Computed values

Formula; Space group; System; Theory; Remark; Result
lanthanum chromium arsenide LaCrAs2; R-3m, no. 166; -; DFT (PBEsol); -; formation energy from the elements -0.76 eV/atom
In2Al6P5As3; P3m1, no. 156; -; HSE06 hybrid DFT; -; "calculated largest Eg near the Fermi energy 1.499 eV; calculated energy gap between occupied and unoccupied states 1.499 eV"
In3Ga3As5Sb; Pmm2, no. 25; P at the Sb position, 1 in every 4 substituted; HSE06 hybrid DFT; -; "calculated largest Eg near the Fermi energy 0.528 eV; calculated energy gap between occupied and unoccupied states 0.528 eV"
zirconium cobalt carbide ZrCoC; P-62m, no. 189; (10-10) face, 15.4 Å thick layer; r2SCAN+rVV10; -; workfunction 3.42 eV
magnesium cadmium zinc selenide Mg2CdZnSe4; I-42m, no. 121; (100) face, 8.9 Å thick layer; DFT (PBEsol); -; ionisation energy 5.87 eV
Ca2IrRhO6; C2/m; -; r2SCAN meta-GGA; -; formation energy from the elements -1.93 eV/atom
Sn3Sb2As; I4/mmm; -; DFT (PBEsol); -; "electronic density of states near the Fermi level (within about 0.2 eV) 0.443 states/eV per atom; Voigt–Reuss–Hill shear modulus 30.23 GPa; Hill Young's modulus EH 78.11 GPa; single-crystal elastic constant C11 102.4 GPa; single-crystal elastic constant C12 63.21 GPa; single-crystal elastic constant C13 22.18 GPa"
AsP3; Cm; sheet, 4 layers; r2SCAN+D3(BJ); doubtful; ionisation energy 5.56 eV
titanium cobalt palladium germanide Ti2CoPdGe2; Amm2, no. 38; -; r2SCAN meta-GGA; -; "electronic density of states near the Fermi level (within about 0.4 eV) 0.583 states/eV per atom; spin polarization near EF -2.32 %; largest on-site spin moment 1.452 μB"
TiAu3Zn2; P4/mmm; (110) surface, 10.8 Å film; DFT (PBEsol); -; workfunction 4.62 eV
Hf-Ni compound HfNi8; I4/mmm, no. 139; (110) face, 10.7 Å thick layer; HISS; doubtful: it includes the strain energy of another functional's geometry; E_surf 1.25 J m⁻²
(010)-oriented SrSiO3 surface; Pna2_1, no. 33; 11.3 Å thick layer; DFT (PBEsol); -; E_surf 0.59 J m⁻²
indium gallium arsenide InGa6As7; I-4m2, no. 119; neutral As monovacancy (site 2 of 4), 28-atom cell, μi = μi(pure element); r2SCAN meta-GGA; -; formation enthalpy 3.43 eV
MgZn2SSe2; I-4m2; -; DFT (PBEsol); -; "directionally averaged hole effective mass (harmonic mean) 0.349 m₀; Voigt–Reuss–Hill shear modulus 23.07 GPa; Hill Young's modulus EH 61.58 GPa; single-crystal elastic constant C11 103.1 GPa; single-crystal elastic constant C12 30.05 GPa"
Mg-Au-In-Hg compound Mg4Au6InHg; P2/m, no. 10; -; rev-vdW-DF2; doubtful: it includes the strain energy of another functional's geometry; formation energy from the elements -0.44 eV/atom
Sc5In2Al; I4/mmm; (100) surface, 11.1 Å film; DFT (PBEsol); -; E_surf 1.23 J m⁻²
Cd4HgS4Te; Imm2; -; HSE06 hybrid DFT; -; calculated minimum direct band gap 1.096 eV
Nd-Fe-Al compound NdFe4Al8; I4/mmm, no. 139; -; r2SCAN meta-GGA; -; "electronic density of states near the Fermi level (within about 0.4 eV) 0.546 states/eV per atom; spin polarization near EF -28.61 %; largest on-site spin moment 2.630 μB"
Pt-Ni-Al compound PtNiAl2; -; slab cut parallel to the (110) plane, thickness ≈ 8 Å; DFT (PBEsol); -; calculated E_gap 0.00 eV
lithium barium calcium phosphide Li2BaCaP2; P-3m1, no. 164; (11-20) face, 8.8 Å thick layer; sX-LDA; -; calculated E_gap 1.24 eV
V-Cr compound V5Cr3; P4/mmm, no. 123; (110) face, 10.2 Å thick layer; r2SCAN meta-GGA; -; workfunction 4.86 eV
lanthanum bismuth telluride LaBiTe; P4/nmm, no. 129; P at the Te position, 1 in every 8 substituted; PET-OMAD-S (machine-learned potential); -; substitutional energy 0.86 eV
uranium arsenide UAs2; P4/nmm, no. 129; (100) face, 5.9 Å thick layer; DFT-LDA; doubtful: it includes the strain energy of another functional's geometry; E_surf 1.63 J m⁻²
Mg-Y-Cu-Ga compound Mg3Y3Cu2Ga; P-62m, no. 189; (10-10) face, 6.4 Å thick layer; HSE06 hybrid DFT; -; calculated E_gap 0.00 eV